Computed values

When BeCdSn$_2$SbAs$_3$ (space group Cm) (-3.6% (001) biaxial strain, out-of-plane dimension fixed) is calculated with r2SCAN, the mean nearest-neighbour (NN) spacing is 2.367 Å, the shortest Sb–neighbor distance in the first coordination shell is 2.384 Å and the longest center-to-vertex distance in the Sb coordination polyhedron is 2.384 Å.

When Sr$_2$Sb$_2$O$_2$S$_3$ (space group C2/m) is calculated with PBEsol+D3, the effective mass of electrons is 0.36 m₀.

When LuSc$_2$InN (space group P4/mmm) is calculated with PET-MAD-S 1.6 (machine-learned potential) (remark: without LO-TO splitting), the top zone-centre optical mode is 432 cm^-1.

We ran r2SCAN on Ti6O (space group P-31m) (+1% uniaxial strain along [11-20]) (remark: without LO-TO splitting) and found that its top zone-centre optical mode is 502 cm^-1.

When LaRhPdAu (space group Pmmm) is calculated with TPSS, the electronic density of states near the Fermi level (within about 0.2 eV) is 0.433 states/eV per atom and the mean magnitude of the group velocity on the Fermi surface is 4.970 10⁵ m/s.

We ran LDA+SOC on LaOBr (space group P4/nmm) (remark: without LO-TO splitting) and found that its top zone-centre optical mode is 451 cm^-1.

When LaCO3F (space group P-62m) is calculated with PET-MAD-S 1.6 (machine-learned potential), the volume per atom is 12 A^3/atom.

We ran r2SCAN on InGaY$_2$N$_4$ (space group R3m) ([11$\bar{2}$0] axis strained uniaxially by +2.4%) and found that its minimum optical phonon frequency ω$_{min}$ at the Γ point (imaginary modes negative) is 39.23 cm^-1.

When TiCuGaAl (space group Pmmm) is calculated with r2SCAN, the enthalpy of formation is -0.4 eV/atom.

When TiPt$_2$Se$_6$ (space group P$\bar{3}$m1) (external pressure of 8 GPa) is calculated with HSE06+D3(BJ), the calculated band gap is 0.0 eV.

When Rb2ZnGeTe4 (space group I-42m) is calculated with PBEsol (remark: doubtful), the low-frequency dielectric constant is 12.

When Al$_4$Sn (space group I4/m) is calculated with LDA (VWN), the electronic density of states near the Fermi level (within about 0.2 eV) is 0.431 states/eV per atom.

We ran r2SCAN on Au2BrI (space group P-421m) (+0.5% uniaxial strain along [110]) and found that its calculated E$_g$^dir is 1.895 eV.

We ran r2SCAN on MgTe (space group P4$_2$/mnm) (external pressure of 0.5 GPa) and found that its lattice parameter along the a axis is 7.741 Å, its lattice parameter c is 4.634 Å, its theoretical density is 3.633 g cm⁻³, its mean nearest-neighbour (NN) spacing is 2.768 Å, its shortest Mg–neighbor distance in the first coordination shell is 2.768 Å and its longest center-to-vertex distance in the Mg coordination polyhedron is 2.805 Å. In the lab, MgTe (wurtzite, P63mc) at ambient pressure shows a density of 3.85 g/cm³.

When GeSi$_3$ (space group P3m1) (-1.2% (0001) biaxial strain) is calculated with WC, the ΔE vs. the undeformed cell is 4.145 meV/atom and the average of the two in-plane principal stresses (tension taken as positive) is -2.689 GPa.

We ran mBJ on K2PbSe2O8 (space group R-3m) and found that its calculated E$_g$^dir is 5.949 eV.

We ran HSE06 on BaSr$_3$Zn$_2$ (space group P4mm) (remark: without LO-TO splitting) and found that its top zone-centre optical mode is 109 cm^-1.

We ran rVV10 on ScIn$_2$SbTe$_6$ (space group Pm) and found that its volume per atom is 35 A^3/atom.

We ran r2SCAN+rVV10 on Sn$_2$SSe$_3$ (space group P$\bar{1}$) (remark: without LO-TO splitting) and found that its top zone-centre optical mode is 297 cm^-1.

When ZrNbVN$_3$ (space group P6$_3$22) is calculated with HISS, the electronic density of states near the Fermi level (within about 0.4 eV) is 0.281 states/eV per atom, the electron spin polarization in an energy window around E$_F$ is -37.15 % and the largest single-site spin moment (m$_{max}$) is 1.783 μB.

We ran Stillinger-Weber (force field) on Zn$_6$SeTe$_5$ (space group Pmm2) (remark: without LO-TO splitting) and found that its top zone-centre optical mode is 305 cm^-1.

When RbLaS2 (space group R3m) is calculated with PET-MAD-S 1.6 (machine-learned potential), the directionally averaged lattice thermal conductivity κ$_L$ at 300 K is 2.416 W/(m·K), the lattice contribution to the thermal conductivity normal to the c axis at 300 K is 3.008 W/(m·K), the lattice thermal conductivity in the c direction at 300 K is 1.232 W/(m·K) and the lattice thermal conductivity (κ$_{xx}$ + κ$_{yy}$ + κ$_{zz}$)/3 at 300 K with one isotope per element is 2.428 W/(m·K).

We ran PET-OMat-S (machine-learned potential) on LaCu$_2$HgSi (space group I4mm) and found that its VRH shear modulus G is 17.68 GPa, its polycrystalline Young's modulus (Hill) is 49.64 GPa, its c$_{11}$ is 144.6 GPa, its c$_{12}$ is 51.48 GPa, its c$_{13}$ is 72.19 GPa and its c$_{33}$ is 100.6 GPa.

When La3AlC (space group Pm-3m) is calculated with r2SCAN, the lattice parameter along the a axis is 5.217 Å, the theoretical density is 5.330 g cm⁻³, the mean nearest-neighbour (NN) spacing is 2.825 Å and the mean interatomic distance between carbon and its 6 nearest neighbouring atoms is 2.608 Å.